Simulation summary

SnCu2Te3 in Imm2, XPS Te 3d signal, reference: NiTe2, in space group 164 by r2SCAN => binding energy E_B (E_F = 0) 573.05 eV, BE shift 0.43 eV, initial-state contribution to the binding energy shift -0.09 eV, core-level shift due to final-state effects 0.52 eV
1T-TiTe2, XPS Te 3d5/2 signal by HSE06 => binding energy E_B (E_F = 0) 569.34 eV
Ti8CN7 in Fm-3m, C 1s core level by HSE06 => binding energy E_B (E_F = 0) 281.97 eV
ScPd2In4 in P4/mmm, In 3d5/2 core level by HSE06 => binding energy E_B (E_F = 0) 441.26 eV
Sr2Pd12P7 in P-3, Sr 3d5/2 core level by HSE06 => binding energy E_B (E_F = 0) 131.37 eV
Rh2GdSi2 in I4/mmm, XPS Si 2p signal, reference: silicon, in space group 227 by r2SCAN => binding energy E_B (E_F = 0) 98.95 eV, BE shift 0.16 eV, initial-state contribution to the binding energy shift 0.41 eV, core-level shift due to final-state effects -0.26 eV
SnAl2Au8 in C2/m, XPS Al 2p signal, reference: aluminium, in space group 225 by r2SCAN => binding energy E_B (E_F = 0) 73.50 eV, BE shift 0.80 eV, initial-state contribution to the binding energy shift 0.63 eV, core-level shift due to final-state effects 0.16 eV
Ta5N6 in P63/mcm, N 1s core level, reference: TiN, in space group 225 by r2SCAN => binding energy E_B (E_F = 0) 397.76 eV, BE shift 0.59 eV, initial-state contribution to the binding energy shift 0.51 eV, core-level shift due to final-state effects 0.08 eV
Pt3NiSi4 in P21/m, XPS Ni 2p signal, reference: NiAl, in space group 221 by r2SCAN => binding energy E_B (E_F = 0) 853.29 eV, BE shift 0.49 eV, initial-state contribution to the binding energy shift 0.60 eV, core-level shift due to final-state effects -0.11 eV
Nb2B3 in Cmcm, Nb 3d core level, reference: niobium, in space group 229 by r2SCAN => binding energy E_B (E_F = 0) 203.54 eV, BE shift 1.24 eV, initial-state contribution to the binding energy shift 1.14 eV, core-level shift due to final-state effects 0.10 eV
tetragonal WB, XPS B 1s signal, reference: ZrB2, in space group 191 by r2SCAN => binding energy E_B (E_F = 0) 189.02 eV, BE shift 1.12 eV, initial-state contribution to the binding energy shift 1.21 eV, core-level shift due to final-state effects -0.08 eV
BaAlGeF in P4/nmm, Al 2p3/2 core level by HSE06 => binding energy E_B (E_F = 0) 73.08 eV
ordered HgTe0.25Se0.5S0.25 in I-42m, XPS Hg 4f signal, reference: mercury, in space group 166 by r2SCAN => binding energy E_B (E_F = 0) 99.52 eV, BE shift -0.38 eV, initial-state contribution to the binding energy shift -0.71 eV, core-level shift due to final-state effects 0.32 eV
Hf2Si in I4/mcm, XPS Hf 4f signal, reference: hafnium, in space group 194 by r2SCAN => binding energy E_B (E_F = 0) 13.80 eV, BE shift -0.40 eV, initial-state contribution to the binding energy shift -0.54 eV, core-level shift due to final-state effects 0.14 eV
B27-TiB, XPS Ti 2p signal, reference: titanium, in space group 194 by r2SCAN => binding energy E_B (E_F = 0) 453.42 eV, BE shift -0.38 eV, initial-state contribution to the binding energy shift -0.61 eV, core-level shift due to final-state effects 0.23 eV
LuAgSi in P-62m, Lu 4d5/2 core level by HSE06 => binding energy E_B (E_F = 0) 190.45 eV
Pd8Co in I4/mmm, XPS Co 2p signal, reference: CoTe2, in space group 164 by r2SCAN => binding energy E_B (E_F = 0) 778.69 eV, BE shift 0.63 eV, initial-state contribution to the binding energy shift 1.00 eV, core-level shift due to final-state effects -0.38 eV
V3Ni in Pm-3n, V 2p core level, reference: vanadium, in space group 229 by r2SCAN => binding energy E_B (E_F = 0) 512.48 eV, BE shift 0.38 eV, initial-state contribution to the binding energy shift 0.36 eV, core-level shift due to final-state effects 0.02 eV
TaAs in I41md, XPS As 3d signal, reference: arsenic, in space group 166 by r2SCAN => binding energy E_B (E_F = 0) 40.82 eV, BE shift -0.88 eV, initial-state contribution to the binding energy shift -0.95 eV, core-level shift due to final-state effects 0.07 eV
VNb3Sr4O12 in Im-3m, XPS V 2p signal, reference: vanadium, in space group 229 by r2SCAN => binding energy E_B (E_F = 0) 512.86 eV, BE shift 0.76 eV, initial-state contribution to the binding energy shift 0.25 eV, core-level shift due to final-state effects 0.52 eV
CrB-type YGe, XPS Y 3d signal, reference: yttrium, in space group 194 by r2SCAN => binding energy E_B (E_F = 0) 155.82 eV, BE shift 0.02 eV, initial-state contribution to the binding energy shift -0.14 eV, core-level shift due to final-state effects 0.16 eV
CrB-type NbB in Cmcm, B 1s core level, reference: ZrB2, in space group 191 by r2SCAN => binding energy E_B (E_F = 0) 187.71 eV, BE shift -0.19 eV, initial-state contribution to the binding energy shift 0.00 eV, core-level shift due to final-state effects -0.19 eV
C15 Pd2Ca in Fd-3m, XPS Pd 3d signal, reference: palladium, in space group 225 by r2SCAN => binding energy E_B (E_F = 0) 335.85 eV, BE shift 0.77 eV, initial-state contribution to the binding energy shift 0.24 eV, core-level shift due to final-state effects 0.53 eV
B11 TiAg in P4/nmm, Ag 3d core level, reference: silver, in space group 225 by r2SCAN => binding energy E_B (E_F = 0) 368.62 eV, BE shift 0.32 eV, initial-state contribution to the binding energy shift 0.39 eV, core-level shift due to final-state effects -0.07 eV